Rh(211) surface step O$_{3}$(a) → O$_{2}$(a) + O(a) (1.7 MeCp/nm² preadsorbed), lateral cell area: 1.78 nm² by optB88-vdW//rev-vdW-DF2 (remark: not checked against measurements; an adsorbed state may be short-lived; it may split as it lands; the layer rearranges into a lower form than its reference; the layer has a lower arrangement that the search missed) => ΔE$_{r}$ (each adsorbed species calculated separately) -2.72 eV
surface reaction HCOOH_ads → COOH_ads + H_ads on Ir(111) with 7.8 × 10¹⁴ cm⁻² of preadsorbed CO, lateral cell area: 1.03 nm² by RPBE//rev-vdW-DF2 (remark: not checked against measurements; the layer rearranges into a higher form than its reference, and a lower one may exist) => ΔE$_{r}$ (each adsorbed species calculated separately) -0.18 eV
α-cristobalite SiO$_{2}$(101) surface with a single-silanol density of 4.9 nm⁻², reaction O-H* + Mn(iPr-amd)2 → O-Mn(iPr-amd)* + HiPr-amd (first ligand exchange; iPr-amd = N,N'-diisopropylacetamidinato), lateral cell area of 1.63 nm² by ωB97M-V//r2SCAN+rVV10 (remark: not checked against measurements; a second program differs on some of this step's energies) => overall reaction energy, from separated reactants to separated products -0.88 eV, product-complex energy relative to the separated reactants (products adsorbed, not yet desorbed) -1.82 eV, desorption energy of the gas-phase product 0.94 eV